amorphous HfO2 with 6.7 OH per nm², HfCl4 adsorbed on a full inhibitor layer of methanesulfonic acid (bound by MeSO3H + OH* → CH3SO3* + H2O; 4.2 per nm²), less one molecule per cell,, 1.19 nm² cell; rev-vdW-DF2//r2SCAN+rVV10 (remark: not checked against measurements; includes a rearrangement of the surface; one patch of a glass that a learned potential made; the reference layer relaxed to a lower form); adsorption energy of the intact molecule, negative when bound: -0.95 eV
amorphous Ta2O5 with 4.7 OH per nm², MoO2Br2 adsorbed, 1.27 nm² cell; optB88-vdW//r2SCAN+rVV10 (remark: not checked against measurements; includes a surface proton's move; one patch of a glass that a learned potential made; the slab has a lower form); adsorption energy of the intact molecule, negative when bound: -1.48 eV